| formula | system | method | result |
|---|---|---|---|
| c-In2O3 | N(O), charge-neutral, 1 unpaired spin | GGA-PBEsol | distance from N to In (the nearest In) 2.14 Å; stretching force constant between N and In (the nearest In) 8.1 eV/Å²; distance from N to In (the 2nd nearest In) 2.18 Å; stretching force constant between N and In (the 2nd nearest In) 6.6 eV/Å²; distance from N to In (the 3rd nearest In) 2.19 Å; stretching force constant between N and In (the 3rd nearest In) 5.8 eV/Å² |
| ZB InAs | N(As), charge-neutral | HSE06 hybrid DFT | distance from N to In (the 4 nearest In) 2.28 Å; stretching force constant between N and In (the 4 nearest In) 4.0 eV/Å² |